Computed values

Q: What does RPBE give for Cl diffusion along the Σ9 (114)[1-10] symmetric tilt grain boundary in fcc Cu (remark: the same calculation in r2SCAN missed its lab check)?
A: The segregation energy from its most stable site in bulk Cu (negative if bound) is -0.49 eV.